Computed values

With PBEsol on r²SCAN+rVV10 geometries, we obtain for a vacancy of Al at the 180° domain wall on (21-30) in wurtzite AlN (an IDB* with a kink every 2½ cells, whose step moves those kinks, charge -3, one defect per 123 Å² of wall) (remark: not checked against measurements; uncorrected for its images' field, which can attract the wall) a highest overall climb for the wall to pass the defect (easier direction) of 2.147 eV and a highest overall climb for the wall to pass the defect (harder direction) of 2.191 eV. Calculations on two paired substitutional Mg on Zn sites at the 180° domain boundary on the (21-30) plane in wurtzite ZnO (IDB* model, kink interval 2½ cells, step mechanism: kink motion, charge: 0, sites: (0.333, 0.667, 0) and (-0.667, -0.333, 0) in nonpolar parent cell coordinates, wall area per defect: 89 Å²) with HSE06 on r²SCAN+rVV10 geometries (remark: not checked against measurements) yield a highest overall climb for the wall to pass the defect (easier direction) of 0.511 eV, a highest overall climb for the wall to pass the defect (harder direction) of 0.511 eV and a barrier for the same area of wall without the defect of 0.486 eV.